DFT results

PtAu4Ag4 (space group I4/mmm), (100) surface, 8.5 Å film
functional: DFT (r2SCAN)
calculated band-gap energy: 0.0 eV

BaTe (space group Pm-3m), neutral Te self-interstitial, simulation box of 32 atoms
functional: hybrid DFT (HSE06)
calculated largest spacing between adjacent energy levels near the Fermi level: 1.065 eV
calculated energy of the lowest unoccupied state relative to the highest occupied state: 1.065 eV